* amorphous multicomponent oxide with In, Ga and Zn cations in a mole ratio of 1:4:1, Ga atom (bonded to 4 O; 2.83 Å from the defect) at an O vacancy (charge +2; the missing O was bonded to 1 In, 1 Ga and 1 Zn; nearest metals Ga at 2.4 Å, Zn at 2.6 Å, In at 2.6 Å, Ga at 2.8 Å and Ga at 2.9 Å): LAK on r²SCAN geometries (remark: such values missed their lab check; a learned potential made the glass) quadrupole coupling C_Q of ⁷¹Ga -11.1 MHz
* a-Ga-Zn-O (cation ratio Ga:Zn = 5:1), Ga atom (bonded to 5 O; 2.95 Å from the defect) at an O vacancy with one H 2.9 Å away (charge -1; as H on metal; the missing O was bonded to 3 Ga; the metals nearest to the vacant site are Ga at 1.5 Å, Ga at 1.6 Å, Ga at 2.1 Å, Ga at 3.1 Å and Ga at 3.5 Å): LAK on r²SCAN geometries (remark: such values missed their lab check; a learned potential made the glass; metals trap two of the electrons; the sign means little, as η is near 1) quadrupole coupling C_Q of ⁷¹Ga -7.3 MHz
* non-crystalline Ga$_2$O$_3$, Ga atom (bonded to 4 O at 1.82 to 1.90 Å), pristine, quenched model 7: LAK on r²SCAN geometries (remark: such values missed their lab check; a learned potential made the glass) quadrupole coupling C_Q of ⁷¹Ga 20.2 MHz
* amorphous multicomponent oxide with In, Ga and Zn cations in a mole ratio of 2:3:1, Ga atom (bonded to 5 O; 2.96 Å from the defect) at an O vacancy holding one H (charge -1; as H on metal; the missing O was bonded to 2 In and 2 Ga; nearest metals In at 1.6 Å, In at 2.1 Å, Ga at 2.2 Å, Ga at 2.3 Å and Zn at 3.4 Å): HSE06 on r²SCAN geometries (remark: such values missed their lab check; a learned potential made the glass; metals trap two of the electrons, and in HSE06 such forms are almost never as stable as charge +1) quadrupole coupling C_Q of ⁷¹Ga 10.1 MHz
* amorphous In-Ga oxide (In:Ga = 1:5), Ga atom (bonded to 5 O; 2.62 Å from the defect) at interstitial H (charge +1; as a hydroxyl; nearest metals Ga at 2.4 Å, Ga at 2.5 Å, Ga at 2.6 Å, Ga at 3.0 Å and Ga at 3.4 Å): LAK on r²SCAN geometries (remark: such values missed their lab check; a learned potential made the glass) quadrupole coupling C_Q of ⁷¹Ga 12.2 MHz
* a-Ga-Zn-O (cation ratio Ga:Zn = 2:1), Ga atom (bonded to 4 O at 1.79 to 1.89 Å), pristine, quenched model 7: LAK on r²SCAN geometries (remark: such values missed their lab check; a learned potential made the glass) quadrupole coupling C_Q of ⁷¹Ga -14.3 MHz
* amorphous In-Ga oxide (In:Ga = 1:2), Ga atom (bonded to 4 O; to 5 O without the defect; 2.42 Å from the defect) at an O vacancy holding one H (charge +1; as H on metal; the missing O was bonded to 1 In and 2 Ga; nearest metals Ga at 1.7 Å, In at 2.2 Å, Ga at 2.4 Å, In at 3.2 Å and Ga at 3.6 Å): r²SCAN (remark: such values missed their lab check; a learned potential made the glass) quadrupole coupling C_Q of ⁷¹Ga 18.6 MHz, field-gradient asymmetry η 0.28
* a-Ga-Zn-O (cation ratio Ga:Zn = 1:1), Ga atom (bonded to 4 O; 3.77 Å from the defect) at an O vacancy (charge +2; the missing O was bonded to 2 Ga and 1 Zn; nearest metals Ga at 1.7 Å, Ga at 2.0 Å, Zn at 2.3 Å, Ga at 2.6 Å and Ga at 2.7 Å): LAK on r²SCAN geometries (remark: such values missed their lab check; a learned potential made the glass) quadrupole coupling C_Q of ⁷¹Ga -20.8 MHz
* a-In-Ga-O (cation ratio In:Ga = 1:1), Ga atom (with a share of the trapped electrons; neighbours O at 1.85 and 1.88 Å; H at 1.60 Å; nearest metal In at 2.57 Å; 1.27 Å from the defect) at an O vacancy with one H 2.4 Å away (charge -1; as H on metal; the missing O was bonded to 1 In and 2 Ga; the metals nearest to the vacant site are Ga at 1.3 Å, In at 1.9 Å, Ga at 2.2 Å, Ga at 3.6 Å and In at 3.6 Å): LAK on r²SCAN geometries (remark: such values missed their lab check; a learned potential made the glass; metals trap two of the electrons, and in HSE06 such forms are almost never as stable as charge +1; the sign means little, as η is near 1) quadrupole coupling C_Q of ⁷¹Ga -16.6 MHz, field-gradient asymmetry η 0.86